When the gas-phase dissociative ionization e⁻ + MnCp(CO)(NH3) → MnCp(CO)⁺ + NH3 + 2 e⁻ is calculated with PBE0-D3(BJ)//ωB97X-D3(BJ) (remark: not checked against measurements; a ground state's spin is unsure), the thermodynamic threshold (T = 0 K) is 6.64 eV.
When Cl diffusion along the coincidence interface of Cu(001) with TiN(001) (matched at 13:9 surface cells, rotated by 33.7°, TiN strained by 1.5% and 1.5%) is calculated with GGA-PBEsol (remark: the same calculation in r2SCAN missed its lab check; an idealized interface), the ΔE_sub of Cl relative to the most stable Cl state there is 0.05 eV, the energy of the Cl–vacancy complex on Cu sites above the most stable Cl configuration there is 0.00 eV and the relative energy of the Cl interstitial or interstitialcy, referenced to the most stable Cl state there is 0.57 eV.